{"formula": "ferroelectric LiNbO3", "sg": "R3c", "case": "(11-20) surface, 10.4 Å film", "xc": "GGA-PBE", "ionisation energy [eV]": 6.69}
{"formula": "alpha-lead(II) oxide", "sg": "P4/nmm", "case": "atomically thin sheet, 2 layers thick", "xc": "WC", "ionisation energy [eV]": 4.06}
{"formula": "MgGe3O4", "case": "atomically thin sheet", "xc": "SCAN", "calculated band gap Eg [eV]": 2.56}
{"formula": "AuCoC2Se2", "sg": "Pc", "case": "(010)-oriented surface, 16.9 Å thick", "xc": "r²SCAN+rVV10", "remark": "doubtful", "E_vac − EF [eV]": 5.04}